Computed values

According to rev-vdW-DF2, MgHfN2 [I4_1/amd] has an atomic volume of 11.2 Å³ per atom.